First-principles data

| formula | system | method | remark | shortest bond from adsorbate Al to surface Ni [Å] | shortest bond from adsorbate Al to surface Al [Å] | Al-I bond length within the adsorbate [Å] |
|---|---|---|---|---|---|---|
| AlI* on Al/Ni-terminated NiAl(110) precovered with 10.7 O*/nm² | periodic surface cell of 0.94 square nanometres | rev-vdW-DF2 | the surface itself rearranges | 2.76 | 2.85 | 2.48 |